DFT results

GaCrO3 (space group C2/m) was studied in r2SCAN+U, where its calculated smallest direct gap equals 3.11 eV.
Within r2SCAN meta-GGA, Hf₃AlN₅ (space group C2/m) is found to have a calculated smallest direct gap of 1.04 eV.
double perovskite IrZnNd₂O₆ was studied in HSE06 hybrid DFT (remark: 4f levels left out), where its calculated smallest direct gap equals 1.51 eV.
Within HSE06 hybrid DFT, FeLi₂O₃ (space group C2/m) is found to have a calculated smallest direct gap of 2.64 eV, a density ρ of 3.81 g/cm3 and an energy above the lowest-energy combination of other phases of 15 meV atom⁻¹.